With PBE, we obtain for a neutral vacant selenium site in a sheet of Sn2SeS3 (36-atom host supercell) (remark: doubtful: the cell's symmetry or starting geometry may have kept it from a lower structure) a total spin moment per cell of 0.457 Bohr magnetons and a max. atomic spin moment ms of 0.021 Bohr magnetons.
Calculations on LaYO3 (lanthanum yttrium oxide) (P21/m) with LDA yield a theoretical lowest direct band-gap energy E_dir of 4.103 eV.
Calculations on a neutral C vacancy (site 3 of 5) in SnSi4C5 (P3m1) (30-atom cell) with PBE yield a theoretical largest spacing between adjacent energy levels near the Fermi level of 1.298 eV and a theoretical energy gap between occupied and unoccupied states of 0.000 eV.
With PBEsol, we obtain for ZnCd2MgS4 (P3m1) a hole effective mass mh* harmonically averaged over directions of 0.476 m₀, a shear modulus (VRH average) of 19.66 GPa, a modulus of elasticity (Hill average) of 53.41 GPa, an elastic stiffness constant C11 of 88.76 GPa and an elastic stiffness constant C12 of 50.82 GPa.
With PBE, we obtain for a (001)-oriented surface of rutile germania (8.7 Å slab) a mean nearest-neighbour distance of 1.839 Å, a separation of the film's two opposite outermost atomic planes of 7.654 Å and a smallest interatomic separation of 1.809 Å.
With vdW-DF-C09, we obtain for a 2D form of HfSTe (P3m1) (1 monolayer) a cleavage energy of 0.41 J m-2.
Calculations on a scandium-on-calcium substitution in CaIn2O4 (calcium indate) (I41/amd) (1 out of 4) with PBEsol yield a substitution energy of -0.23 eV.
With optB86b-vdW, we obtain for β-brass (CuZn) (Pm-3m) (remark: doubtful) an electronic DOS in a window of about ±0.4 eV centered on the Fermi energy of 0.247 states/eV per atom.
With LDA, we obtain for the (100) surface of CdHgS2 (Pmn21) (8.3 Å film) (remark: doubtful: it includes the strain energy of another functional's geometry) a specific surface energy of 0.39 J m-2.
Calculations on a (110)-oriented surface of Sn4Pd (Ccce) (8.4 Å slab) with r²SCAN (remark: doubtful: it includes the strain energy of another functional's geometry) yield a specific surface energy of 0.52 J m-2.
With PW91, we obtain for Ti2SeS (P-6m2) (remark: doubtful: it includes the strain energy of another functional's geometry) a formation energy from the elements of -1.27 eV/atom.
With EAM (force field), we obtain for CoPd2Ni2 (I4mm) a B0 of 160 GPa.
With PBE, we obtain for a neutral boron self-interstitial in GaBSb2 (P-4m2) (64-atom host supercell) (remark: doubtful: the moment doesn't fit the electron count, so bands are partly filled on this k-mesh) a total spin moment per cell of 0.634 Bohr magnetons and a max. atomic spin moment ms of 0.048 Bohr magnetons.
With HSE06, we obtain for a (10-10)-oriented surface of wurtzite zinc sulphide (P63mc) (6.5 Å slab) an E_vac − E_VBM of 6.54 eV. When ZnS (phase not stated) is measured, the ionisation energy is 7.6 eV.
With r²SCAN, we obtain for NbTiC (P3m1) an electronic DOS in a window of about ±0.4 eV centered on the Fermi energy of 0.736 states/eV per atom.
With LDA, we obtain for Ga6InAlAs8 (Pm) a formation energy from the elements of -0.33 eV/atom.
With r²SCAN, we obtain for the (11-20) surface of geikielite (MgTiO3) (R-3) (10.2 Å film) (remark: doubtful: it includes the strain energy of another functional's geometry) a specific surface energy of 1.53 J m-2.
With HSE06@PBE, we obtain for a (100)-oriented surface of GaTlSeTe (P4/mbm) (8.5 Å slab) a theoretical lowest direct band-gap energy E_dir of 1.575 eV.
With PBE+D3(BJ), we obtain for a sheet of MoSTe (Cm) (1 layer) (remark: doubtful) an E_vac − E_VBM of 4.87 eV.
Calculations on a (110)-oriented surface of PbCoNb (F-43m) (10.6 Å slab) with LDA yield an electron affinity of 4.52 eV.
Calculations on a lithium-on-magnesium substitution (site 1 of 2) in ZnMg4O5 (C2/m) (with 8.33% lithium) with PBEsol yield a lattice parameter a of 9.885 Å, a lattice constant b of 2.979 Å, a unit cell dimension c of 7.302 Å, an average distance from the dopant site to its 6 nearest neighbors of 2.154 Å and a ΔV/V (per-atom volumes) of -0.660 %.
Calculations on a 2D form of CdCl2 (cadmium chloride) (R-3m) (1 monolayer) with MACE-MPA-0+D3(BJ) (machine-learned potential) yield a formation energy from the elements of -1.24 eV/atom.
Calculations on a lithium-on-silver substitution in AgCr2Te4 (I41/amd) (1 out of 4) with PBEsol yield an electronic DOS in a window of about ±0.4 eV centered on the Fermi energy of 0.335 states/eV per atom, a spin polarization near the Fermi level of 40.50 %, a total spin moment per cell of 21.89 Bohr magnetons and a max. atomic spin moment ms of 2.910 Bohr magnetons.
Calculations on a (110)-oriented surface of zinc blende aluminum arsenide (18.2 Å slab) with PBE yield an E_vac − E_VBM of 5.31 eV. Experimentally, AlAs (F-43m) has an ionisation energy of 6 eV.